{"formula": "ZrW", "sg": "Fd-3m, no. 227", "xc": "OFR2", "heat of formation [eV/atom]": 0.15}
{"formula": "WPt2Ni", "sg": "I4/mmm, no. 139", "xc": "SevenNet-l3i5 (machine-learned potential)", "bulk modulus B_0 [GPa]": 268}